r²SCAN run on Bi3SrBa4O12 (C2/m, #12) finished: ħω_p = 1.83 eV, root-mean-square Fermi velocity = 6.06 ×10⁵ m/s, product of electrical resistivity ρ and carrier mean free path λ = 89.0 ×10⁻¹⁶ Ω m², minimum unscreened plasma frequency = 0.12 eV, maximum plasma frequency = 2.29 eV, ρ_0λ along the best axis = 57.3 ×10⁻¹⁶ Ω m²
r²SCAN run on Au3Mg5 (P63/mcm, #193) finished: ħω_p = 5.26 eV, root-mean-square Fermi velocity = 7.79 ×10⁵ m/s, product of electrical resistivity ρ and carrier mean free path λ = 15.3 ×10⁻¹⁶ Ω m², minimum unscreened plasma frequency = 4.88 eV, maximum plasma frequency = 5.94 eV, ρ_0λ along the best axis = 12.4 ×10⁻¹⁶ Ω m²
r²SCAN run on In4CuBa (Pmma, #51) finished: ħω_p = 4.16 eV, root-mean-square Fermi velocity = 7.44 ×10⁵ m/s, product of electrical resistivity ρ and carrier mean free path λ = 22.5 ×10⁻¹⁶ Ω m², minimum unscreened plasma frequency = 2.79 eV, maximum plasma frequency = 4.92 eV, ρ_0λ along the best axis = 17.1 ×10⁻¹⁶ Ω m²
r²SCAN run on Zn9Ni2Y3 (Immm, #71) finished: ħω_p = 3.61 eV, root-mean-square Fermi velocity = 3.68 ×10⁵ m/s, product of electrical resistivity ρ and carrier mean free path λ = 15.6 ×10⁻¹⁶ Ω m², minimum unscreened plasma frequency = 2.93 eV, maximum plasma frequency = 4.38 eV, ρ_0λ along the best axis = 11.1 ×10⁻¹⁶ Ω m²
r²SCAN run on TiScSe3 (C2/m, #12) finished: ħω_p = 0.53 eV, root-mean-square Fermi velocity = 1.37 ×10⁵ m/s, product of electrical resistivity ρ and carrier mean free path λ = 251 ×10⁻¹⁶ Ω m², minimum unscreened plasma frequency = 0.48 eV, maximum plasma frequency = 0.60 eV, ρ_0λ along the best axis = 198 ×10⁻¹⁶ Ω m²
r²SCAN run on Pt4Pd4Ta (I4/mmm, #139) finished: ħω_p = 5.21 eV, root-mean-square Fermi velocity = 4.08 ×10⁵ m/s, product of electrical resistivity ρ and carrier mean free path λ = 8.96 ×10⁻¹⁶ Ω m², minimum unscreened plasma frequency = 4.74 eV, maximum plasma frequency = 5.43 eV, ρ_0λ along the best axis = 8.55 ×10⁻¹⁶ Ω m²
r²SCAN run on ZnAu3La3 (C2/m, #12) finished: ħω_p = 2.89 eV, root-mean-square Fermi velocity = 3.17 ×10⁵ m/s, product of electrical resistivity ρ and carrier mean free path λ = 20.2 ×10⁻¹⁶ Ω m², minimum unscreened plasma frequency = 2.58 eV, maximum plasma frequency = 3.35 eV, ρ_0λ along the best axis = 15.0 ×10⁻¹⁶ Ω m²
r²SCAN run on La2CuS4 (P21/m) finished: ħω_p = 2.93 eV, root-mean-square Fermi velocity = 9.07 ×10⁵ m/s, product of electrical resistivity ρ and carrier mean free path λ = 51.7 ×10⁻¹⁶ Ω m², minimum unscreened plasma frequency = 0.06 eV, maximum plasma frequency = 5.08 eV, ρ_0λ along the best axis = 17.3 ×10⁻¹⁶ Ω m²
r²SCAN run on Ti2Pd2In (P42/mnm) finished: ħω_p = 2.77 eV, root-mean-square Fermi velocity = 2.78 ×10⁵ m/s, product of electrical resistivity ρ and carrier mean free path λ = 18.6 ×10⁻¹⁶ Ω m², minimum unscreened plasma frequency = 2.12 eV, maximum plasma frequency = 3.75 eV, ρ_0λ along the best axis = 10.5 ×10⁻¹⁶ Ω m²
r²SCAN run on Sc4RhCu2Al (R-3m) finished: ħω_p = 3.59 eV, root-mean-square Fermi velocity = 3.86 ×10⁵ m/s, product of electrical resistivity ρ and carrier mean free path λ = 15.6 ×10⁻¹⁶ Ω m², minimum unscreened plasma frequency = 3.00 eV, maximum plasma frequency = 3.86 eV, ρ_0λ along the best axis = 13.7 ×10⁻¹⁶ Ω m²
r²SCAN run on InNi2Sc4Si4 (C2/m, #12) finished: ħω_p = 2.01 eV, root-mean-square Fermi velocity = 2.81 ×10⁵ m/s, product of electrical resistivity ρ and carrier mean free path λ = 37.2 ×10⁻¹⁶ Ω m², minimum unscreened plasma frequency = 1.52 eV, maximum plasma frequency = 2.53 eV, ρ_0λ along the best axis = 25.3 ×10⁻¹⁶ Ω m²
r²SCAN run on Zn2Au2Ba (I4/mmm, #139) finished: ħω_p = 5.17 eV, root-mean-square Fermi velocity = 7.59 ×10⁵ m/s, product of electrical resistivity ρ and carrier mean free path λ = 15.1 ×10⁻¹⁶ Ω m², minimum unscreened plasma frequency = 4.09 eV, maximum plasma frequency = 5.64 eV, ρ_0λ along the best axis = 12.8 ×10⁻¹⁶ Ω m²
r²SCAN run on Zn5Sc4La (P4/mmm, #123) finished: ħω_p = 3.47 eV, root-mean-square Fermi velocity = 3.38 ×10⁵ m/s, product of electrical resistivity ρ and carrier mean free path λ = 15.3 ×10⁻¹⁶ Ω m², minimum unscreened plasma frequency = 2.03 eV, maximum plasma frequency = 4.00 eV, ρ_0λ along the best axis = 11.6 ×10⁻¹⁶ Ω m²
r²SCAN run on Sr2Pd (Pnma) finished: ħω_p = 2.16 eV, root-mean-square Fermi velocity = 3.95 ×10⁵ m/s, product of electrical resistivity ρ and carrier mean free path λ = 43.5 ×10⁻¹⁶ Ω m², minimum unscreened plasma frequency = 2.01 eV, maximum plasma frequency = 2.34 eV, ρ_0λ along the best axis = 37.8 ×10⁻¹⁶ Ω m²
r²SCAN run on TiScS3 (C2/m, #12) finished: ħω_p = 1.21 eV, root-mean-square Fermi velocity = 1.96 ×10⁵ m/s, product of electrical resistivity ρ and carrier mean free path λ = 70.0 ×10⁻¹⁶ Ω m², minimum unscreened plasma frequency = 0.71 eV, maximum plasma frequency = 1.40 eV, ρ_0λ along the best axis = 52.5 ×10⁻¹⁶ Ω m²
r²SCAN run on AuTa5 (Cmmm, #65) finished: ħω_p = 4.79 eV, root-mean-square Fermi velocity = 4.23 ×10⁵ m/s, product of electrical resistivity ρ and carrier mean free path λ = 9.58 ×10⁻¹⁶ Ω m², minimum unscreened plasma frequency = 4.30 eV, maximum plasma frequency = 5.30 eV, ρ_0λ along the best axis = 7.98 ×10⁻¹⁶ Ω m²
r²SCAN run on La2Pd4InGe3 (P-4m2) finished: ħω_p = 4.35 eV, root-mean-square Fermi velocity = 5.13 ×10⁵ m/s, product of electrical resistivity ρ and carrier mean free path λ = 14.3 ×10⁻¹⁶ Ω m², minimum unscreened plasma frequency = 3.46 eV, maximum plasma frequency = 4.73 eV, ρ_0λ along the best axis = 11.9 ×10⁻¹⁶ Ω m²
r²SCAN run on Rb4Au7Sn2 (R-3m) finished: ħω_p = 2.43 eV, root-mean-square Fermi velocity = 5.23 ×10⁵ m/s, product of electrical resistivity ρ and carrier mean free path λ = 46.3 ×10⁻¹⁶ Ω m², minimum unscreened plasma frequency = 2.12 eV, maximum plasma frequency = 2.94 eV, ρ_0λ along the best axis = 33.6 ×10⁻¹⁶ Ω m²
r2SCAN+rVV10 run on Cr4MnTe8 (R-3m, #166) finished: ħω_p = 2.37 eV, root-mean-square Fermi velocity = 4.26 ×10⁵ m/s, product of electrical resistivity ρ and carrier mean free path λ = 41.3 ×10⁻¹⁶ Ω m², minimum unscreened plasma frequency = 1.86 eV, maximum plasma frequency = 2.59 eV, ρ_0λ along the best axis = 34.3 ×10⁻¹⁶ Ω m²
r²SCAN run on Mg3Si2 (P43212) finished: ħω_p = 2.99 eV, root-mean-square Fermi velocity = 4.98 ×10⁵ m/s, product of electrical resistivity ρ and carrier mean free path λ = 29.7 ×10⁻¹⁶ Ω m², minimum unscreened plasma frequency = 2.81 eV, maximum plasma frequency = 3.07 eV, ρ_0λ along the best axis = 27.5 ×10⁻¹⁶ Ω m²
r²SCAN run on Ga3ZnAu4Y2 (P-4m2, #115) finished: ħω_p = 5.18 eV, root-mean-square Fermi velocity = 6.80 ×10⁵ m/s, product of electrical resistivity ρ and carrier mean free path λ = 13.3 ×10⁻¹⁶ Ω m², minimum unscreened plasma frequency = 4.15 eV, maximum plasma frequency = 5.62 eV, ρ_0λ along the best axis = 11.2 ×10⁻¹⁶ Ω m²
r²SCAN run on In2Ag2ScYLi2 (P-4m2, #115) finished: ħω_p = 1.47 eV, root-mean-square Fermi velocity = 3.03 ×10⁵ m/s, product of electrical resistivity ρ and carrier mean free path λ = 71.0 ×10⁻¹⁶ Ω m², minimum unscreened plasma frequency = 1.47 eV, maximum plasma frequency = 1.48 eV, ρ_0λ along the best axis = 70.8 ×10⁻¹⁶ Ω m²
r²SCAN run on Hf4GaC2Bi (P-6m2) finished: ħω_p = 4.43 eV, root-mean-square Fermi velocity = 7.01 ×10⁵ m/s, product of electrical resistivity ρ and carrier mean free path λ = 18.4 ×10⁻¹⁶ Ω m², minimum unscreened plasma frequency = 1.82 eV, maximum plasma frequency = 5.27 eV, ρ_0λ along the best axis = 13.2 ×10⁻¹⁶ Ω m²
r2SCAN+U run on FeTiO4 (I-4m2) finished: ħω_p = 1.93 eV, root-mean-square Fermi velocity = 5.23 ×10⁵ m/s, product of electrical resistivity ρ and carrier mean free path λ = 68.6 ×10⁻¹⁶ Ω m², minimum unscreened plasma frequency = 0.08 eV, maximum plasma frequency = 2.37 eV, ρ_0λ along the best axis = 45.8 ×10⁻¹⁶ Ω m²